When monoclinic Sn7C (Pm) (shear strain of +5.4% between the [001] and [010] directions) is calculated with r2SCAN, the ⟨dNN⟩ is 2.522 Å, the shortest center-to-vertex distance in the C coordination polyhedron is 2.222 Å and the longest C–X distance (X = first-shell neighbor) is 2.477 Å. We ran r2SCAN on monoclinic NbLuO4 (C2/m) (in the unit cell of GaNbO4) and found that its ⟨dNN⟩ is 1.892 Å and its mean distance between the lutetium site and the 6 closest atoms is 2.097 Å. We ran PBEsol on tetragonal ZrGd3O (P-4m2) (-4.5% [001] uniaxial strain, lateral dimensions fixed) and found that its ⟨dNN⟩ is 2.537 Å, its shortest center-to-vertex distance in the O coordination polyhedron is 2.288 Å and its longest O–X distance (X = first-shell neighbor) is 2.399 Å. When orthorhombic Ga4P2AsSb (Pmm2) (in the unit cell of Al4P2AsSb) is calculated with PBEsol, the ⟨dNN⟩ is 2.434 Å and the mean distance between the gallium site and the 4 closest atoms is 2.467 Å. We ran r2SCAN on tetragonal Ga2AlPAs2 (I-4m2) (+3% [100] uniaxial strain, lateral dimensions fixed) and found that its ⟨dNN⟩ is 2.432 Å, its shortest center-to-vertex distance in the P coordination polyhedron is 2.398 Å and its longest P–X distance (X = first-shell neighbor) is 2.427 Å. When tetragonal VTi2Si2 (P4/mbm) (+1% [110] uniaxial strain, lateral dimensions fixed) is calculated with r2SCAN, the ⟨dNN⟩ is 2.461 Å, the shortest center-to-vertex distance in the Ti coordination polyhedron is 2.508 Å and the longest Ti–X distance (X = first-shell neighbor) is 2.633 Å. When orthorhombic Ir5W3 (Amm2) (in the unit cell of V3Ir5) is calculated with r2SCAN, the ⟨dNN⟩ is 2.661 Å and the mean distance between the tungsten site and the 12 closest atoms is 2.689 Å. When Y2MgAl (P4/mmm) (on the lattice of Y2ZnAl) is calculated with r2SCAN, the ⟨dNN⟩ is 3.083 Å and the mean distance between the magnesium site and the 8 closest atoms is 3.151 Å. We ran r2SCAN on monoclinic ordered In0.25Al0.75N (Pm) (in the unit cell of GaAl3N4) and found that its ⟨dNN⟩ is 1.859 Å and its mean distance between the indium site and the 4 closest atoms is 2.058 Å. When tetragonal Ga3P2As (P-4m2) (in the unit cell of In3P2As) is calculated with r2SCAN, the ⟨dNN⟩ is 2.577 Å and the mean distance between the gallium site and the 4 closest atoms is 2.587 Å. When rhombohedral Cd4SSe2Te (R3m) (in the unit cell of Hg4SSe2Te) is calculated with r2SCAN, the ⟨dNN⟩ is 2.655 Å and the mean distance between the cadmium site and the 4 closest atoms is 2.696 Å. We ran r2SCAN on Mg2Zn5Se7 (R3m) (on the lattice of Mg2Zn5S7) and found that its ⟨dNN⟩ is 2.357 Å and its mean distance between the selenium site and the 4 closest atoms is 2.368 Å. We ran PBEsol on DyTi2Co2 (I4/mmm) (+1.5% uniaxial strain along [100], other dimensions held) and found that its ⟨dNN⟩ is 2.499 Å, its shortest center-to-vertex distance in the Co coordination polyhedron is 2.258 Å and its longest Co–X distance (X = first-shell neighbor) is 2.438 Å. We ran r2SCAN on WC-type MoN (shear strain of +2.25% between the [1-100] and [11-20] directions) and found that its ⟨dNN⟩ is 2.169 Å, its shortest center-to-vertex distance in the N coordination polyhedron is 2.169 Å and its longest N–X distance (X = first-shell neighbor) is 2.189 Å. We ran PBEsol on hexagonal NbNaS2 (P6_3/mmc) (in the unit cell of NaNbSe2) and found that its ⟨dNN⟩ is 2.654 Å and its mean distance between the sulfur site and the 6 closest atoms is 2.768 Å. When trigonal IrLiSe2 (P-3m1) (in the unit cell of LiIrS2) is calculated with r2SCAN, the ⟨dNN⟩ is 2.488 Å and the mean distance between the selenium site and the 6 closest atoms is 2.516 Å.